Simulation summary

compound & symmetry & method & E_f [eV per atom] \\
\hline
LaPt2Ge2 & P21/c & DFT-r2SCAN & -1.04 \\
Hf3Mn & Immm & DFT-r2SCAN & 0.02 \\
cubic NpKB12 & No. 225 & DFT-r2SCAN & -0.36 \\
rhombohedral CoNi2TeO6 & No. 146 & r2SCAN+U & -1.28 \\
cubic FeSr2AsO6 & No. 225 & r2SCAN+U & -2.38 \\
triclinic C10H15AuClOP & No. 2 & r2SCAN+rVV10 & -0.24 \\
hexagonal Ir2NaRb3O9 & No. 194 & DFT-r2SCAN & -1.23 \\
tetragonal ZnCoLa2Sb & No. 123 & r2SCAN+rVV10 & -0.60 \\
cubic Zn20Ru2Dy & No. 227 & DFT-r2SCAN & -0.21 \\
tetragonal PaOS & No. 129 & DFT-r2SCAN & -2.96 \\
monoclinic Co3CdP8O24 & No. 5 & r2SCAN+U & -2.24 \\
tetragonal IrNiMg4 & No. 123 & DFT-r2SCAN & -0.21 \\
orthorhombic RhYGe & No. 62 & DFT-r2SCAN & -1.05 \\
orthorhombic Co3Si & No. 62 & DFT-r2SCAN & -0.14 \\
rhombohedral ZnTl3Na3Br8 & No. 166 & r2SCAN+rVV10 & -1.25 \\
monoclinic Co2Y2La3 & No. 12 & DFT-r2SCAN & 0.01 \\
orthorhombic Al3Cu2NiZrY2 & No. 38 & DFT-r2SCAN & -0.52 \\
orthorhombic Sn2PdMg & No. 63 & DFT-r2SCAN & -0.32 \\
cubic Rh6Mg2C & No. 225 & DFT-r2SCAN & -0.29 \\
trigonal Cr6CN2 & No. 162 & DFT-r2SCAN & -0.29 \\
rhombohedral MnY3Ca3Se8 & No. 166 & r2SCAN+rVV10 & -2.04 \\
monoclinic Y2TbNa3Te6 & No. 12 & r2SCAN+rVV10 & -1.58 \\
triclinic V2ZrScO6 & No. 1 & r2SCAN+U & -3.16 \\
rhombohedral GaZr2N & No. 160 & DFT-r2SCAN & -1.24 \\